First-principles data

crystal & symmetry & system & method & remark & result \\
\hline
tetragonal Pt3W2Nb & P4/mmm & - & r2SCAN meta-GGA & doubtful & intraband plasma energy for polarisation parallel to the c axis 5.129 eV; c-axis resistivity scaling figure of merit (ρ_0λ) 12.00 10⁻¹⁶ Ω m² \\
tetragonal AuPtW & I4mm & on the lattice of WPtNi & r2SCAN meta-GGA & doubtful & intraband plasma energy for polarisation parallel to the c axis 5.522 eV \\
hexagonal CuAuLa2Ge2 & P-6m2 & - & r2SCAN meta-GGA & doubtful: two programs disagree under PBEsol & intraband plasma energy for polarisation parallel to the c axis 0.719 eV \\
MgYSiGe2 & P3m1 & - & r2SCAN meta-GGA & doubtful & intraband plasma energy for polarisation parallel to the c axis 0.966 eV; c-axis resistivity scaling figure of merit (ρ_0λ) 361.6 10⁻¹⁶ Ω m² \\
tetragonal Pt2RhTa3 & P4/mmm & - & GGA-PBEsol & doubtful & intraband plasma energy for polarisation parallel to the c axis 5.330 eV \\
MgLaRhGe2 & I-4m2 & - & GGA-PBEsol & doubtful & intraband plasma energy for polarisation parallel to the c axis 3.257 eV \\
hexagonal CuPdSr2As2 & P-6m2 & - & GGA-PBEsol & doubtful: two programs disagree under PBEsol & intraband plasma energy for polarisation parallel to the c axis 0.150 eV; c-axis resistivity scaling figure of merit (ρ_0λ) 15770 10⁻¹⁶ Ω m² \\
tetragonal PtIrW2 & I4/mmm & - & GGA-PBEsol & - & intraband plasma energy for polarisation parallel to the c axis 5.384 eV; ρ_0λ averaged over transport directions 8.667 10⁻¹⁶ Ω m²; basal-plane resistivity scaling figure of merit (ρ_0λ) 7.485 10⁻¹⁶ Ω m²; c-axis resistivity scaling figure of merit (ρ_0λ) 12.67 10⁻¹⁶ Ω m²; E − E(Pmm2) 49.61 meV per atom; Poisson's ratio (Voigt–Reuss–Hill average) 0.263 \\
trigonal AlGa2N2As & P3m1 & - & GGA-PBEsol & doubtful & intraband plasma energy for polarisation parallel to the c axis 2.982 eV; c-axis resistivity scaling figure of merit (ρ_0λ) 31.88 10⁻¹⁶ Ω m² \\
ScTi & P-6m2 & 1 + 1 superlattice & GGA-PBEsol & - & intraband plasma energy for polarisation parallel to the c axis 3.472 eV; ρ_0λ averaged over transport directions 10.83 10⁻¹⁶ Ω m²; basal-plane resistivity scaling figure of merit (ρ_0λ) 11.43 10⁻¹⁶ Ω m²; c-axis resistivity scaling figure of merit (ρ_0λ) 9.804 10⁻¹⁶ Ω m²; Poisson's ratio (Voigt–Reuss–Hill average) 0.254; longitudinal acoustic velocity (polycrystalline average) 6.110 km/s \\
hexagonal RhPt3 & P-6m2 & on the lattice of Pt3Au & r2SCAN meta-GGA & - & intraband plasma energy for polarisation parallel to the c axis 5.842 eV; ρ_0λ averaged over transport directions 5.620 10⁻¹⁶ Ω m²; basal-plane resistivity scaling figure of merit (ρ_0λ) 4.873 10⁻¹⁶ Ω m²; c-axis resistivity scaling figure of merit (ρ_0λ) 8.102 10⁻¹⁶ Ω m² \\
orthorhombic TiYLa2 & Pmmm & - & GGA-PBEsol & - & intraband plasma energy for polarisation parallel to the c axis 3.409 eV; ρ_0λ averaged over transport directions 11.18 10⁻¹⁶ Ω m²; basal-plane resistivity scaling figure of merit (ρ_0λ) 9.602 10⁻¹⁶ Ω m²; c-axis resistivity scaling figure of merit (ρ_0λ) 16.67 10⁻¹⁶ Ω m²; Poisson's ratio (Voigt–Reuss–Hill average) 0.274; longitudinal acoustic velocity (polycrystalline average) 3.340 km/s \\
trigonal Zn2Cu2ZrSr & P-3m1 & on the lattice of SrZrPt2Zn2 & GGA-PBEsol & doubtful & intraband plasma energy for polarisation parallel to the c axis 1.847 eV; c-axis resistivity scaling figure of merit (ρ_0λ) 51.24 10⁻¹⁶ Ω m² \\
tetragonal Sn2Pt2La & I4/mmm & - & r2SCAN meta-GGA & doubtful & intraband plasma energy for polarisation parallel to the c axis 3.595 eV \\
Sc3NiAu2 & P4/mmm & - & GGA-PBEsol & doubtful & intraband plasma energy for polarisation parallel to the c axis 4.666 eV \\
tetragonal AlLa3 & I4/mmm & - & r2SCAN meta-GGA & doubtful & intraband plasma energy for polarisation parallel to the c axis 4.156 eV \\
MgLaAuGe2 & I-4m2 & - & GGA-PBEsol & doubtful & intraband plasma energy for polarisation parallel to the c axis 5.341 eV \\
tetragonal PdTaTiHf & P4mm & - & r2SCAN meta-GGA & doubtful & intraband plasma energy for polarisation parallel to the c axis 3.659 eV; c-axis resistivity scaling figure of merit (ρ_0λ) 15.09 10⁻¹⁶ Ω m² \\
tetragonal ordered Ti1.5Hf0.5In & P4/mmm & - & GGA-PBEsol & doubtful & intraband plasma energy for polarisation parallel to the c axis 2.482 eV; c-axis resistivity scaling figure of merit (ρ_0λ) 30.00 10⁻¹⁶ Ω m² \\
tetragonal InNi2Mg & P4/mmm & - & GGA-PBEsol & - & intraband plasma energy for polarisation parallel to the c axis 6.452 eV; ρ_0λ averaged over transport directions 8.124 10⁻¹⁶ Ω m²; basal-plane resistivity scaling figure of merit (ρ_0λ) 8.239 10⁻¹⁶ Ω m²; c-axis resistivity scaling figure of merit (ρ_0λ) 7.904 10⁻¹⁶ Ω m²; E − E(Fm-3m) 20.44 meV per atom; Poisson's ratio (Voigt–Reuss–Hill average) 0.340 \\
tetragonal GaNiSc2 & P4/mmm & - & GGA-PBEsol & doubtful: two programs disagree under PBEsol & intraband plasma energy for polarisation parallel to the c axis 2.888 eV; c-axis resistivity scaling figure of merit (ρ_0λ) 19.94 10⁻¹⁶ Ω m² \\
Sr2NiCuP2 & P-6m2 & - & r2SCAN meta-GGA & doubtful & intraband plasma energy for polarisation parallel to the c axis 0.143 eV; c-axis resistivity scaling figure of merit (ρ_0λ) 3284 10⁻¹⁶ Ω m² \\
rhombohedral ScYSe2 & R3m & - & GGA-PBEsol & doubtful & intraband plasma energy for polarisation parallel to the c axis 1.661 eV \\
hexagonal LaBa & P-6m2 & on the lattice of BaSr & r2SCAN meta-GGA & doubtful & intraband plasma energy for polarisation parallel to the c axis 2.344 eV \\
tetragonal CuNi2Ti & I-4m2 & - & GGA-PBEsol & doubtful & intraband plasma energy for polarisation parallel to the c axis 3.394 eV \\
tetragonal Ni2PtMo & I4/mmm & - & GGA-PBEsol & - & intraband plasma energy for polarisation parallel to the c axis 2.837 eV; ρ_0λ averaged over transport directions 8.507 10⁻¹⁶ Ω m²; basal-plane resistivity scaling figure of merit (ρ_0λ) 6.437 10⁻¹⁶ Ω m²; c-axis resistivity scaling figure of merit (ρ_0λ) 23.86 10⁻¹⁶ Ω m²; E − E(I-4m2) 55.48 meV per atom; Poisson's ratio (Voigt–Reuss–Hill average) 0.327 \\
tetragonal Al3AgBa & I4mm & - & GGA-PBEsol & doubtful & intraband plasma energy for polarisation parallel to the c axis 4.234 eV \\
Ti2GaN & R3m & - & GGA-PBEsol & - & intraband plasma energy for polarisation parallel to the c axis 2.716 eV; ρ_0λ averaged over transport directions 14.90 10⁻¹⁶ Ω m²; basal-plane resistivity scaling figure of merit (ρ_0λ) 13.23 10⁻¹⁶ Ω m²; c-axis resistivity scaling figure of merit (ρ_0λ) 19.92 10⁻¹⁶ Ω m²; E − E(P63/mmc) 27.63 meV per atom; Poisson's ratio (Voigt–Reuss–Hill average) 0.220 \\
tetragonal AlCo & P4/mmm & - & GGA-PBEsol & doubtful & intraband plasma energy for polarisation parallel to the c axis 4.037 eV \\
tetragonal ZnTi2Si & P4/mmm & - & r2SCAN meta-GGA & doubtful & intraband plasma energy for polarisation parallel to the c axis 2.888 eV; c-axis resistivity scaling figure of merit (ρ_0λ) 29.32 10⁻¹⁶ Ω m² \\
tetragonal Cu2TiY & P4/mmm & on the lattice of YTiRu2 & r2SCAN meta-GGA & - & intraband plasma energy for polarisation parallel to the c axis 3.302 eV; ρ_0λ averaged over transport directions 11.79 10⁻¹⁶ Ω m²; basal-plane resistivity scaling figure of merit (ρ_0λ) 10.73 10⁻¹⁶ Ω m²; c-axis resistivity scaling figure of merit (ρ_0λ) 14.69 10⁻¹⁶ Ω m² \\
tetragonal InZnHf2 & P4/mmm & - & r2SCAN meta-GGA & doubtful & intraband plasma energy for polarisation parallel to the c axis 2.976 eV \\